Q: What does r2SCAN on r2SCAN+rVV10 geometries give for a surface Ti atom (bonded to 5 N, and to C of the adsorbate; level with the adsorbate-free surface's top heavy atom) beside intact adsorbed hexafluoroacetylacetone (enol) on clean (100) surface of TiN (coverage 0.86 × 10¹⁴ cm⁻²) (remark: at best metastable, as a reacted form is lower)?
A: The initial-state Bader charge of Ti (no core hole) is 1.87 e and the final-state Bader charge of Ti, including the core-hole charge is 1.50 e.